Computed values

1. Fe-Co-Pt compound Fe₃Co₂Pt in P-3m1, No. 164: GGA-PBEsol unit-cell parameter a 4.061 Å, unit-cell parameter c 5.057 Å, theoretical density 11.05 g cm⁻³, mean nearest-neighbour distance 2.448 Å
2. titanium vanadium silicide Ti₃V₂Si₃ in P6₃/mcm, No. 193: GGA-PBE unit-cell parameter a 7.339 Å, unit-cell parameter c 4.945 Å
3. Ho4Fe4Si7 in I4/mmm: GGA-PBE unit-cell parameter a 13.55 Å, unit-cell parameter c 5.143 Å
4. Rh-Co compound RhCo in R-3m, No. 166: GGA-PBE unit-cell parameter a 2.641 Å, unit-cell parameter c 12.72 Å, theoretical density 10.50 g cm⁻³, mean nearest-neighbour distance 2.611 Å, shortest Rh–neighbor distance in the first coordination shell 2.611 Å, d_max from Rh to its first coordination shell 2.641 Å
5. W-Ag compound W₄Ag in I4/mmm, No. 139: GGA-PBEsol unit-cell parameter a 3.224 Å, unit-cell parameter c 15.38 Å, theoretical density 17.52 g cm⁻³, mean nearest-neighbour distance 2.698 Å
6. V₂ErSiC in Cmcm, No. 63: GGA-PBE unit-cell parameter a 3.613 Å, lattice parameter b 11.15 Å, unit-cell parameter c 7.430 Å
7. CdSiN2 in P3m1, at 3 GPa: GGA-PBE unit-cell parameter a 3.128 Å, unit-cell parameter c 5.774 Å, theoretical density 5.719 g cm⁻³, mean nearest-neighbour distance 1.837 Å
8. Hf2ZrTiO8 in Pmm2, at 4.5 GPa: GGA-PBEsol unit-cell parameter a 3.504 Å, lattice parameter b 7.014 Å, unit-cell parameter c 5.099 Å, theoretical density 8.269 g cm⁻³, mean nearest-neighbour distance 1.996 Å, shortest O–neighbor distance in the first coordination shell 1.926 Å
9. BiSbTe3, sheet: GGA-PBEsol unit-cell parameter a 4.281 Å, mean nearest-neighbour distance 3.033 Å, thickness excluding van der Waals radii 7.424 Å
10. ordered ScTaAl₁.₅Ga₀.₅Si₂ in C2, No. 5, -2% (001) biaxial strain: GGA-PBE unit-cell parameter a 8.925 Å, lattice parameter b 8.448 Å, unit-cell parameter c 5.139 Å, theoretical density 6.127 g cm⁻³, mean nearest-neighbour distance 2.645 Å, shortest Ga–neighbor distance in the first coordination shell 2.659 Å
11. copper iron fluoride Cu₅FeF₈ in R-3m, No. 166: PBE+U unit-cell parameter a 5.991 Å, unit-cell parameter c 19.01 Å
12. vanadium tungsten carbide VWC₂ in Pmm2, No. 25, -1.5% (001) biaxial strain: r2SCAN meta-GGA unit-cell parameter a 2.724 Å, lattice parameter b 2.831 Å, unit-cell parameter c 5.026 Å, theoretical density 11.09 g cm⁻³, mean nearest-neighbour distance 2.134 Å, shortest W–neighbor distance in the first coordination shell 2.162 Å